DFT results

With r2SCAN+rVV10//rev-vdW-DF2, we obtain for the CH<sub>3</sub>O adlayer on the Al-terminated Ni<sub>2</sub>Al<sub>3</sub>(10-11) surface (1.21 nm² surface supercell) (remark: not checked against measurements; the surface itself rearranges) an average formation energy per adsorbate at a coverage of 8.3 nm⁻², relative to gas-phase CH<sub>4</sub>, H<sub>2</sub>O and H<sub>2</sub> of -0.38 eV, an average formation energy per adsorbate at a coverage of 9.1 nm⁻², relative to gas-phase CH<sub>4</sub>, H<sub>2</sub>O and H<sub>2</sub> of -0.33 eV and an average formation energy per adsorbate at a coverage of 10.8 nm⁻², relative to gas-phase CH<sub>4</sub>, H<sub>2</sub>O and H<sub>2</sub> of -0.16 eV.
With ωB97M-V/SMD//B3LYP-D4, we obtain for Ga–O bond cleavage in GaF<sub>2</sub>(H<sub>2</sub>O)-OGa(OH)<sub>2</sub>(H<sub>2</sub>O) (a cluster model of Ga<sub>2</sub>O<sub>3</sub>) by F⁻ in aqueous solution (3 extra explicit H2O, [etchant] = 1 M, incoming ligand coordinates to the metal first) (remark: this method missed its lab check; the metal has fewer neighbors than in many solids, so may react far more easily than its film; the metal may hold too few waters; ωB97M-V's barriers on metals are below measured ones; forms with a further bridge, which can be much lower, were left out) a Gibbs free energy barrier at 25 °C (largest rise from the reactants or any preceding minimum) of 42.8 kJ mol⁻¹ and a base-10 logarithm of the per-bond Eyring rate in s⁻¹ at 25 °C and an etchant concentration of 1 mol L⁻¹ of 5.3.
With HSE06 on r2SCAN geometries, we obtain for As_In at the In core of the 30° Shockley partial dislocation in InP in F-43m (Burgers vector 1/6⟨112⟩, line along ⟨110⟩, glide plane (111), core structure: glide set, with its core atoms paired along the line, one defect per 16.7 Å of line) (remark: the same calculation in r2SCAN missed its lab check in Si; includes the potential of a charged line, which depends on the cell) a defect–dislocation binding energy (>0 attractive), Fermi level 65% up the band gap, core charge +2, bulk charge +1 of 1.77 eV, an E<sub>b</sub> to the dislocation (q = +2, E<sub>b</sub> > 0 attractive) of 2.02 eV and an E<sub>b</sub> to the dislocation (q = +1, E<sub>b</sub> > 0 attractive) of 1.52 eV.
With optB88-vdW//rev-vdW-DF2, we obtain for the reaction CH2C(O)CHCHCHC* → CH2C(O)CCHCHC* + H* on Pt(111) (remark: the same calculation in rev-vdW-DF2 missed its lab check) an E<sub>TS</sub> − E<sub>IS</sub>, with the adsorbed reactant as initial state of 0.70 eV.
Calculations on the surface reaction AlH(CH<sub>3</sub>)<sub>2</sub>Cl* + Cu* → Al(CH<sub>3</sub>)<sub>2</sub>Cl* + CuH* on η2-CuAl(001) (setting b < c < a) with a mixed Al/Cu surface termination with rev-vdW-DF2 (remark: this method missed its lab check; the saddle is only one stage's, and another may be higher; DFT didn't follow the whole path) yield an E<sub>TS</sub> − E<sub>IS</sub>, with the reactants adsorbed separately as the initial state of 0.52 eV.
With HSE06 on r2SCAN geometries, we obtain for a Ga atom (bonded to 5 O; 2.38 Å from the defect) at interstitial H (charge +1; as a hydroxyl; nearest metals Ga at 2.4 Å, Ga at 2.5 Å, Zn at 2.5 Å, Ga at 2.6 Å and Ga at 3.4 Å) in amorphous Ga-Zn oxide (Ga:Zn = 2:1) (remark: such values missed their lab check; a learned potential made the glass; includes a lasting rearrangement of the glass) a quadrupole interaction constant C_Q of the ⁷¹Ga nucleus of 11.9 MHz.
With HSE06, we obtain for oxygen interstitial close to the amorphous Al<sub>2</sub>O<sub>3</sub>/amorphous InGa<sub>3</sub>Zn<sub>2</sub>O<sub>8</sub> interface (in amorphous Al<sub>2</sub>O<sub>3</sub>, 3.6 Å away from interface 1, relaxed coordination 1 × Al + 1 × O in charge state +1 and 4 × Al in charge state -2) (remark: one site in one model) a M<sub>tot</sub> (spin) for charge state +1 of 1 μB, a closest-neighbor bond length of the O atom, to another O, charge state +1 of 1.301 Å, an IAO atomic charge of O for the defect in charge state +1 of -0.16 e and a largest Hirshfeld atomic magnetic moment, on O, in charge state +1 of 0.48 μB.
With r2SCAN+rVV10, we obtain for polar orthorhombic (Pca21) Hf0.5Zr0.5O2 with Y on 12.5% of the cation sites and F on 6.25% of the anion sites (stress-free, one quasi-random Hf14Zr14Y4O60F4 cell, uniform polarization reversal with the polar and spacer layers swapping roles) a mean anion–cation relative displacement of 0.540 Å and a Z* of an anion averaged over its travel of -1.89 e.
With rev-vdW-DF2, we obtain for an ordered monolayer of the phosphonic acid C12H27O3P (R-PO(OH)2 → RPO3H* + H*, R = dodecyl, H* on a surface anion) on bare tetragonal SrTiO3(001), TiO2-ended (molecules packed at 3.3 per nm², 1 to a cell) (remark: this kind of calculation missed its lab check; such changes were mostly too negative) a WF shift vs. uncoated substrate (flat-band vacuum-level step) of -0.90 eV.
With r2SCAN+rVV10, we obtain for a 6-atom Pt cluster on monolayer MoTe2 (lowest form found, unreacted with the surface) (remark: this method missed its lab check; rests on an intact structure that is metastable against reacting with the surface; the program warned about an electronic state) a −E<sub>form</sub> per atom of the adsorbed cluster, relative to isolated adatoms (positive = stable) of 0.60 eV, an energy required to detach a single atom from the cluster onto the bare surface as an isolated adatom of 0.71 eV, a formation energy per atom relative to the bulk metal of 1.89 eV, an E<sub>b</sub>/n relative to isolated gas-phase atoms (positive = bound) of 4.22 eV, a fragmentation energy into adsorbed clusters of 4 and 2 atoms of 1.42 eV and a fragmentation energy into adsorbed clusters of 3 and 3 atoms of 2.09 eV.
With r2SCAN+rVV10, we obtain for the ligand transfer F* + SnCl4 → Cl* + SnFCl3, which hands Cl to the added Al atom (originally bonded to 5 F) on α-AlF<sub>3</sub> (01-12) surface with one additional AlF<sub>3</sub> unit on it (surface unit cell of 1.92 nm²) (remark: not checked against measurements) a pre-reaction adsorption energy, negative for a bound state of -1.53 eV, a reaction energy from the separated reactants to the separated products of 0.64 eV, an energy change from the separated reactants to the products as adsorbed, desorption not included of -1.41 eV and a product desorption energy of 2.04 eV.
With r2SCAN+rVV10, we obtain for an antiparallel bilayer of GeI2 sliding from AbC AcB to AbC BaC stacking (sites lettered from the bottom, anions in capitals) a lattice constant set equal to that of the freestanding monolayer of 4.221 Å.
Calculations on diffusion of the interstitial H along the (11-22) twin boundary in WC-type TaN with r²SCAN (remark: not checked against measurements) yield an E<sub>seg</sub> relative to the same defect in bulk TaN (negative = bound) of -1.51 eV.
With PBEsol, we obtain for polar orthorhombic (Pca21) HfO2 with Cr on 12.5% of the cation sites and compensating vacancies on 3.12% of the O sites (stress-free, one quasi-random Hf28Cr4O62 cell, uniform polarization reversal with the polar and spacer layers swapping roles) (remark: not checked against measurements) an energy of the switched state referenced to the as-built state, dopants staying on the same sites of 36.9 meV per formula unit and a P<sub>s</sub> along c (ΔP/2) of 44.6 μC/cm2.
With ωB97M-V with measured sublimation enthalpies, we obtain for the reaction Ru(hfac)2(CO)2(g) + 11 HCHO(g) → Ru(s) + 3 C2H4(g) + 17 CO(g) + 12 HF(g) (hfac: hexafluoroacetylacetonate) (remark: this method missed its lab check) a heat of reaction at 298 K (ΔH) of -1.74 eV.
Calculations on substitutional Y on the In site in bixbyite In<sub>2</sub>O<sub>3</sub> (In(C2) site, q = +2, without phonon-carrier scattering) with r2SCAN + T-matrix and Boltzmann transport (remark: this method missed its lab check on dopants that give free carriers; the defect's scattering is probably a little low) yield a κ<sub>ph</sub> (T = 300 K, n<sub>def</sub> = 1 × 10¹⁷ cm⁻³) of 13.4 W/(m K), a phonon thermal conductivity at 300 K and a defect density of 1 × 10¹⁸ cm⁻³ of 13.4 W/(m K), a lattice thermal conductivity (LTC) with 1 × 10^19 defects/cm^3 at T = 300 K of 13.1 W/(m K), a 300 K lattice thermal conductivity at a defect density of 1E20 cm-3 of 11.1 W/(m K) and a phonon thermal conductivity at 300 K and a defect density of 1 × 10²¹ cm⁻³ of 6.31 W/(m K).
Calculations on an interfacial Ge dangling bond (Si₂Ge back-bonds) at SiO<sub>2</sub> on unstrained Si<sub>0.25</sub>Ge<sub>0.75</sub>(001) (0.9 Å into the Si0.25Ge0.75 from interface 1, total charge 0, reaction: Ge-H + H′2 → Ge-H′ + HH′) with r2SCAN + transition-state theory with a kT/h prefactor (remark: one path at one site in one model; the products have a lower arrangement; the same calculation in HSE06 missed its lab check) yield a log10 of the ZPE-corrected reverse rate constant in s⁻¹ at 125 °C of -14.4 and a log10 of the ZPE-corrected reverse rate constant in s⁻¹ at 400 °C of -3.0.
With r2SCAN on r2SCAN+rVV10 geometries, we obtain for a Cl atom (bonded to Si; Cl-Si 2.20 Å) of intact adsorbed Si2Cl6 on pristine (0001) facet of β-phase Si<sub>3</sub>N<sub>4</sub> (adsorbed at an areal density of 0.67/nm²) (remark: the surface is metastable, as it has a lower form; partly dissociated, with a bond stretched by over 18%; at best metastable, as a reacted form is lower) a ground-state q<sub>Bader</sub>(Cl) of -0.73 e, a QTAIM charge of Cl in the presence of the core hole, including the hole's charge of 0.00 e and a core-hole-induced increase in the adsorbate's Bader electron count (overestimates CT) of 0.21.
Calculations on the reaction Ga(C2H5)3(g) + H* → Ga(C2H5)2* + C2H6(g) (exchange with a surface group; the molecule's C atom bonds to the surface group's H atom, and the rest of the molecule stays on the surface) at a surface P atom on H-covered In0.5Ga0.5P(001)-2×2 (one H on each dimer, 1.28 nm² cell) with ωB97M-V//r2SCAN+rVV10 (remark: not checked against measurements; one random arrangement of the alloy) yield an adsorption energy prior to reaction, negative for binding of -1.37 eV, a reaction energy from separated reactants to separated products of -1.21 eV, an E<sub>rxn</sub> with the gaseous product still adsorbed, relative to the separated reactants of -1.60 eV and a desorption energy of the gaseous product of 0.38 eV.
Calculations on substitutional Ir on the Zr site in monoclinic ZrO<sub>2</sub> (charge +3, spin 2, about C1 symmetry, nucleus: O with 1 Ir at 1.98 Å and 3 Zr at 2.21 to 2.46 Å, 1.98 Å from the atom with the most spin) with HSE06 yield a ¹⁷O principal hyperfine coupling constant (smallest in magnitude) of 1.88 MHz, a ¹⁷O principal hyperfine coupling constant (middle by magnitude) of -3.40 MHz, an oxygen-17 hyperfine interaction tensor eigenvalue farthest from zero of -9.50 MHz and a core correction A<sub>1c</sub> to the ¹⁷O Fermi-contact hyperfine coupling of 4.44 MHz.
With optB88-vdW//rev-vdW-DF2, we obtain for the elementary step AlH(CH<sub>3</sub>)Cl* → AlH(CH<sub>3</sub>)* + Cl* on the Al/Cu-terminated θ-CuAl<sub>2</sub>(101) surface (remark: the same calculation in rev-vdW-DF2 missed its lab check) an E<sub>TS</sub> − E<sub>IS</sub>, with the adsorbed reactant as initial state of 0.14 eV and a saddle-point energy with respect to the gaseous reactant of -1.32 eV.
Calculations on the gas-phase protolysis MoH2(EtCp)2 + HI → MoH(EtCp)2I + H2 with ωB97X-D3(BJ) yield an entropy of activation at 298 K and 1 bar (singlet pathway, from separated reactants) of -144.7 J/(mol K) and a ZPE correction to the singlet barrier height measured from the isolated reactants of 5.6 kJ mol⁻¹.
Calculations on the reactant complex (RC) for the ligand-exchange reaction RuF₅ + Al(C₂H₅)₃ → Ru(C₂H₅)F₄ + Al(C₂H₅)₂F in the gas phase (quartet state) with ωB97X-D3(BJ) yield a distance between the Ru and F atoms whose bond is broken in the reaction of 2.07 Å, a bond order (Mayer) of the Ru–F bond broken on going from reactants to products of 0.34, a distance between the Al and C atoms whose bond is broken in the reaction of 1.97 Å, a bond order (Mayer) of the Al–C bond broken on going from reactants to products of 1.00, a d(Ru–C) for the bond formed by the reaction of 3.31 Å and a Ru-C MBO (bond formed on reaction) of 0.00.
Calculations on the dissociation of adsorbed Rh(CH<sub>2</sub>CHCH<sub>2</sub>)(CO)<sub>2</sub> into adsorbed Rh(CH<sub>2</sub>CHCH)(CO)<sub>2</sub> and H on Rh(100) with harmonic transition-state theory on rev-vdW-DF2 (remark: this method missed its lab check on barriers; it probably has a faster way to split) yield a log10 of the forward rate coefficient in s⁻¹ at 200 °C of 10.6, a log10 of the forward rate coefficient in s⁻¹ at 300 °C of 11.0, a log10 of the forward rate coefficient in s⁻¹ at 400 °C of 11.4, a common logarithm of the rate constant of the back reaction in s⁻¹ per site, at 300 °C and unit coverages of 7.4 and a log10 of the reaction probability per incident gas molecule at 300 °C of 0.0.